compound; space group; system; method; calculated VBM–CBM gap [eV]; experiment
Ga2PSb; Cm; -; evGW0@r2SCAN; 1.21; -
Pd₃S₂; No. 155; -; HSE03; 0.00; -
SnPbGe₂; No. 156; -; HSE06; 0.00; -
NaLi₂AlF₆; No. 148; -; WC; 7.53; -
Pb4SSe2Te; P2/m; -; SCAN; 0.43; -
MgPtPd₂; No. 123; -1% isotropic strain within the (001) plane; HSE06; 0.00; -
Sc3NiPt2; P-3m1; -; PBEsol; 0.00; -
Tl₂SrSnTe₄; No. 121; -; MS2; 0.71; -
CaZrB₄; No. 191; -; HSE06; 0.00; -
NaScOsH₆; No. 216; at a pressure of 8 GPa; HSE06; 4.21; -
Ba2PtAu; Amm2; -; r2SCAN; 0.00; -
AsSBr; No. 186; -; HSE06+D3(BJ); 1.98; AsSBr (phase not stated): optical gap = 2.67 eV (absorption edge)